DFT-r2SCAN gives EuNi2Si2 [#139] an enthalpy of formation of -0.69 eV atom⁻¹.
DFT-HSE06 gives Ba2ClP [#62] a computed minimum vertical gap between the valence and conduction bands of 1.39 eV.
HSE06 under pressure (with r2SCAN's cells and pressures) predicts that CsNaTe [P4/nmm] has a volume deformation potential a_V of the HSE06 gap of -3.10 eV and a dE_g/d ln V of the lowest direct gap (HSE06) of -3.49 eV.
r2SCAN+U gives CrCs2O3 [#12] a D_calc of 4.58 g/cm3 and an E_hull (compound itself excluded from the hull) of 13 meV per atom.
a study of an altermagnet's splitting in HSE06 (with r2SCAN+rVV10's k-mesh correction) gives F4RbTc [#15] (remark: from a coarse k-mesh) a mean altermagnetic spin-splitting energy calculated with the HSE06 hybrid functional of 0.005 eV.
r2SCAN+U predicts that molybdenum(III) oxide [#60] has a magnetic moment of 0.00 μ_B/atom.
r2SCAN+D4 predicts that F6SbSe2 [#2] has a magnetic moment of 0.00 μ_B/atom.
DFT-r2SCAN predicts that LiCrMoCl7 [Pc] has an enthalpy of formation of -1.50 eV atom⁻¹.